Simulation summary

wurtzite AlAs (P63mc), (10-10) surface, 13.9 Å film by SCAN → electron affinity 3.83 eV; vs measured: AlAs (F-43m): electron affinity 3.5 eV (300 K)
Hf3S4Se2, sheet by WC (remark: doubtful) → electron affinity 5.02 eV
(010) In2AlP2As surface (Cm), film 6.2 angstroms in thickness by PBE+D3 → electron affinity 4.53 eV
(10-10) In3AlGa2P3As3 surface (P31m), film 18.5 angstroms in thickness by DFT-r2SCAN → electron affinity 3.94 eV